First-principles data

Task: estimate the CHGNet 0.3.0 (machine-learned potential) result for NbFeBa₂O₆ in P4/mmm (under uniaxial strain of +1% in the [100] direction) (remark: not the ground state).
Answer: volume 14.1 Å³/atom

Q: What does MACE-MPA-0 (machine-learned potential) give for V₂AgLaO₆ in P4/mmm?
A: The volume is 11.9 Å³/atom.